formula & space group & theory & result \\
\hline
SmCuSi & P63/mmc & r²SCAN & principal component of the electric field gradient at the copper site 7.93 ×10²¹ V/m²; EFG asymmetry (Cu) 0.00; Cu NQCC (absolute value) 42.2 MHz; highest NQR transition frequency for Cu 21.1 MHz; principal component of the electric field gradient at the silicon site -0.09 ×10²¹ V/m²; EFG asymmetry (Si) 0.00 \\
Sn$_{6}$Cu$_{3}$Y$_{2}$ & I4mm, #107 & r²SCAN & reflectance (λ = 450 nm) 59 %; reflectance (λ = 550 nm) 56 %; reflectance (λ = 633 nm) 62 %; reflectance (λ = 650 nm) 63 % \\
Na2SrMnV2O8 & P21/c & r2SCAN+U & principal component of the electric field gradient at the strontium site 4.81 ×10²¹ V/m²; EFG asymmetry (Sr) 0.18; Sr NQCC (absolute value) 35.5 MHz; highest NQR transition frequency for Sr 5.90 MHz \\
PbCs$_{4}$O$_{4}$ & P2$_{1}$/c, #14 & r2SCAN+rVV10 shifted to the HSE06 gap & refractive index in the long-wavelength limit 1.86; high-frequency dielectric constant ε$_{∞}$ 3.45; real refractive index (589 nm) 1.92; long-wavelength birefringence 0.022; Δn(589 nm) 0.024; Abbe coefficient 17 \\
Ga$_{9}$AgY$_{2}$ & P4/mmm, #123 & r²SCAN & mean Bader charge on yttrium atoms 1.51 e; mean Bader charge on silver atoms -0.25 e; mean Bader charge on gallium atoms -0.31 e \\
GaAgCuMg$_{3}$Y$_{3}$ & P$\bar{6}$, #174 & r²SCAN & shear elastic modulus 30.2 GPa; modulus of elasticity 78.2 GPa; Poisson ratio (ν) 0.29; mass density 4.77 g/cm3; K 63.2 GPa; universal anisotropy index A^U 0.83 \\
SnGa$_{2}$In & Cmcm, #63 & r²SCAN & lightness (L*) 94; a* 0.00; b* coordinate in CIELAB colour space 0.00; chroma C* 1 \\
Sc$_{6}$Te$_{3}$Se$_{2}$S & C2/m, #12 & r²SCAN & mean atoms-in-molecules (AIM) basin volume for Sc 12.0 Å^3; mean atoms-in-molecules (AIM) basin volume for Te 36.7 Å^3; mean atoms-in-molecules (AIM) basin volume for Se 30.2 Å^3; mean atoms-in-molecules (AIM) basin volume for S 26.3 Å^3 \\